Q: What does r2SCANh give for CaAl2O4 (P2_1/m)?
A: The static permittivity is 9.6.

Task: estimate the r2SCANh result for Zn2SiS4 (I-42m).
Answer: static permittivity 7.8

Task: estimate the r2SCAN+U, with HSE06's ε∞ result for V2SiO4 (Fd-3m).
Answer: static permittivity 7.8

Q: What does r2SCAN+rVV10 give for SbO(PO4) (C2/c)?
A: The static permittivity is 7.2.

Task: estimate the r2SCAN+rVV10 result for Zn3BeTe4 (P-43m).
Answer: static permittivity 9.9

Task: estimate the r2SCAN0 result for Mg3ZnTe4 (P-43m).
Answer: static permittivity 7.7

In the lab, LaLuO3 (Pnma) shows a static permittivity of 22 (perovskite, single crystal).
Task: estimate the r2SCANh result for LaLuO3 (Pnma).
Answer: static permittivity 30.7

Q: What does r2SCAN+U, with HSE06's ε∞ give for beta-VTeO4 (P2_1/c)?
A: The static permittivity is 11.0.

Task: estimate the r2SCAN+U, with HSE06's ε∞ result for CuNiO2 (C2/m).
Answer: static permittivity 10.6

Q: What does r2SCANh give for calcite-type ScBO3 (R-3c)?
A: The static permittivity is 12.3.

Q: What does hybrid DFT (HSE06) give for LiTiO(AsO4) (Pnma)?
A: The static permittivity is 12.1.

Q: What does hybrid DFT (HSE06) give for Ba2Hf7O16 (R-3)?
A: The static permittivity is 18.7.

Task: estimate the hybrid DFT (HSE06) result for Ba3ZnO4 (R-3c).
Answer: static permittivity 26.8

Q: What does DFT (r2SCAN) give for AgAlSiO4 (R3c)?
A: The static permittivity is 4.0.

Task: estimate the DFT (r2SCAN) result for Hf3Ni3Sb4 (I-43d).
Answer: static permittivity 43.8

Task: estimate the DFT (r2SCAN) result for Ca3BN3 (P4/mmm).
Answer: static permittivity 15.7

Task: estimate the DFT (r2SCAN) result for takedaite (Ca3(BO3)2).
Answer: static permittivity 10.2

Task: estimate the DFT (r2SCAN) result for Mg2CdS3 (Cmc2_1).
Answer: static permittivity 7.1

Q: What does B3LYP give for Cu2GaAlSe2S2 (C2)?
A: The static permittivity is 9.0.

Task: estimate the r2SCANh result for Zn2(AsO4)(OH) (Pnnm).
Answer: static permittivity 7.7

Task: estimate the r2SCAN+rVV10 result for ScSbTe3 (Pnma).
Answer: static permittivity 26.7

Task: estimate the hybrid DFT (HSE06) result for Ba3Lu4O9 (R3).
Answer: static permittivity 27.9

Q: What does r2SCANh give for Cs2W(O2)4 (P2_1/c)?
A: The static permittivity is 6.4.

Q: What does r2SCANh give for CdGaSbS (Pca2_1)?
A: The static permittivity is 11.5.